Calculated properties

Q: What does DFT-r2SCAN give for CuCsS [Cmcm]?
A: The lowest ω_opt(Γ) (< 0 if imaginary) is 32.16 1/cm.

Q: What does DFT-PBEsol give for MgCuZn2 [I-4m2]?
A: The lowest ω_opt(Γ) (< 0 if imaginary) is 114.0 1/cm.

Task: estimate the DFT-HSE06 result for Pt3Mg [Pm-3m].
Answer: lowest ω_opt(Γ) (< 0 if imaginary) 120.7 1/cm

Q: What does DFT-HSE06 give for Sc₄CaSrO₈ [F-43m] ((110) biaxial strain, ε = +0.75%)?
A: The lowest ω_opt(Γ) (< 0 if imaginary) is 155.8 1/cm.

Q: What does DFT-r2SCAN give for SnPbGe4 [Imm2] (+6.75% shear strain between [010] and [100])?
A: The lowest ω_opt(Γ) (< 0 if imaginary) is 34.95 1/cm.

Task: estimate the HSE03 result for Sn₂AgMgSr [I-4m2].
Answer: lowest ω_opt(Γ) (< 0 if imaginary) 42.30 1/cm

Q: What does DFT-PBEsol give for MgCu4S3Te2 [R3m]?
A: The lowest ω_opt(Γ) (< 0 if imaginary) is 14.19 1/cm.

Task: estimate the DFT-r2SCAN result for IrV [Pmma].
Answer: lowest ω_opt(Γ) (< 0 if imaginary) 58.81 1/cm

Q: What does DFT-PBEsol give for ZrLiSe₂ [P-3m1] (uniaxial [0001] strain of -1.5%)?
A: The lowest ω_opt(Γ) (< 0 if imaginary) is 147.6 1/cm.

Q: What does GAM give for Rb2Zn2AsSb [P-6m2]?
A: The lowest ω_opt(Γ) (< 0 if imaginary) is 35.95 1/cm.

Q: What does DFT-HSE06 give for PtNiMnSc [F-43m] (in the unit cell of ScMnRhPt)?
A: The lowest ω_opt(Γ) (< 0 if imaginary) is 122.0 1/cm.

Task: estimate the MACE-MPA-0 (machine-learned potential) result for Ta3Ni [P4/mmm].
Answer: lowest ω_opt(Γ) (< 0 if imaginary) 53.91 1/cm

Q: What does DFT-PBEsol give for Ti3Al5 [Pmmm]?
A: The lowest ω_opt(Γ) (< 0 if imaginary) is 184.8 1/cm.

Task: estimate the DFT-PBEsol result for Sc₄CO [P2/m].
Answer: lowest ω_opt(Γ) (< 0 if imaginary) 168.2 1/cm, EPC constant λ 0.320 and electron MFP at 300 K 3.865 nm

Q: What does PET-OMat-S (machine-learned potential) give for Al₄PAs₃ [Pmm2]?
A: The lowest ω_opt(Γ) (< 0 if imaginary) is 86.59 1/cm, the direction-averaged lattice contribution to the thermal conductivity at 300 K is 44.06 W/m-K and the κ_l,avg (300 K, no isotope scattering) is 44.06 W/m-K.

Q: What does DFT-PBEsol give for MgHfCoGa [F-43m]?
A: The lowest ω_opt(Γ) (< 0 if imaginary) is 112.5 1/cm.